When the gas-phase reaction SnCl3(NH2) → SnCl3 + NH2 is calculated with a collision-limit estimate on ωB97M(2)//PBE0-D3(BJ) (remark: not checked against measurements), the log10 of an upper bound on the high-pressure rate constant in s⁻¹ (200 °C) is -16.1, the log10 of an upper bound on the high-pressure rate constant in s⁻¹ (300 °C) is -10.2 and the log10 of an upper bound on the high-pressure rate constant in s⁻¹ (400 °C) is -6.1.